Calculated properties

Compound	Symmetry	Functional	Magnetic moment [μ_B/atom]
strontium metaborate	Pbcn	GGA-PBEsol	0.0